DFT results

According to r2SCAN+rVV10, Mo3WS3Se5 (Pm) (remark: doubtful: it includes the strain energy of another functional's geometry) has a formation energy from the elements of -0.82 eV atom⁻¹.
According to PBE+D3(BJ), WSnS4 (P-3m1) has a formation energy from the elements of -0.50 eV atom⁻¹.